crystal  case  method  shortest H-Cu distance [Å]  Bader charge of the H solute [e]  expansion normal to the boundary, relative to the clean one [Å]
H at the Σ = 19 (331)[1-10] symmetric tilt boundary in face-centered cubic Cu  interstitial occupancy, solute areal density of 3.59×10¹⁴ cm⁻²  r²SCAN  1.78  -0.30  0.10